Computed values

According to r²SCAN+D3(BJ)-ATM, a sulfur-on-oxygen substitution (S(O)) (site 4 of 4) in Zn₃Ta₂O₈ (C2/c) (1/16 substitution) has a ΔE_sub of 2.81 eV.